{"compound": "a-InGaZnO₄ cooled at a rate of 3 × 10¹² K/s", "system": "Ga atom (bonded to 5 O at 1.89 to 2.02 Å), no defects, quench #8", "method": "r2SCAN with semicore states", "remark": "such values missed their lab check; a learned potential made the glass", "gallium-71 quadrupolar coupling C_Q [MHz]": 13.1}